HSE06 run on KSrBr3 in Cmcm, Cl substituting for Br (next to 2 K and 2 Sr), 1 in 18 finished: theoretical maximum gap around the Fermi energy = 5.516 eV, theoretical HOMO-LUMO gap = 5.516 eV
MACE-MPA-0 (machine-learned potential) run on GaZn2CuY4 in R-3m, rhombohedral finished: atomic volume = 22.5 Å3/atom
HISS run on Ti2ZrGeO8 in Cmm2, orthorhombic, (100) facet, 9.7 Å thick film finished: theoretical min. direct gap = 3.715 eV
r2SCAN+rVV10 run on Sn2Mo2Se7S in Pm, monoclinic finished: E_f = -0.32 eV atom⁻¹
optB88-vdW run on Pb3Sn4InCo4 in Amm2, orthorhombic (remark: doubtful: it includes the strain energy of another functional's geometry) finished: E_mix (ref. CoInSn and CoSnPb, both P4/mbm) = 0.158 meV atom⁻¹
PET-OMat-S (machine-learned potential) run on Zn3HgS3Te in R3m, rhombohedral, neutral point defect V_{Zn} (site 2 of 3), 32-atom cell, chemical potentials of the pure elements finished: defect formation enthalpy ΔHf = 1.63 eV
PBEsol run on Ni2NbSi2 in I4/mmm, tetragonal, (100) facet, 7.2 Å thick film finished: vacuum work function = 4.89 eV
PBEsol run on Pb2HgMgP4 in I-4, tetragonal finished: bulk modulus = 55 GPa
HSE06 run on TaZr2Ge2 in P4/mbm, tetragonal finished: DOS within ~0.4 eV of EF = 0.346 states/eV per atom, G_Hill = 106.0 GPa, Young's modulus (Voigt–Reuss–Hill average) = 260.9 GPa, c11 = 313.9 GPa, c12 = 95.00 GPa, c13 = 102.2 GPa
PBEsol run on SrMgCu2Ga2 in P-3m1, (11-20) surface, 8.5 Å film finished: surface energy per unit area = 1.03 J/m^2
r2SCAN-L run on Zr5BSn3 in P6_3/mcm, hexagonal, neutral point defect V_{Zr} (17-fold site), periodic cell with 36 atoms finished: DOS within ~0.4 eV of EF = 0.646 states/eV per atom
SevenNet-l3i5 (machine-learned potential) run on BiSnPt2 in P-6m2, hexagonal, (11-20) facet, 4.2 Å thick film finished: surface energy per unit area = 0.42 J/m^2
r2SCAN+SOC run on GaZn3Ba3 in P-1, triclinic, point defect Sr_{Ba} (7-fold site), 1 in every 12 substituted finished: DOS within ~0.4 eV of EF = 0.777 states/eV per atom
PBEsol run on La4Mg3 in P2/m, monoclinic, neutral point defect La_{Mg}, 28-atom supercell, Mg-rich conditions finished: defect formation enthalpy ΔHf = 0.36 eV
PET-OMAD-S+D3(BJ) (machine-learned potential) run on Y2CI2 in R-3m, rhombohedral finished: c44 = 15.46 GPa, ν_VRH = 0.240
PET-OMAD-S+D3(BJ) (machine-learned potential) run on In8Te4Se3S in P3m1, neutral S interstitial, 48-atom cell, from the pure elements finished: defect formation enthalpy ΔHf = -0.22 eV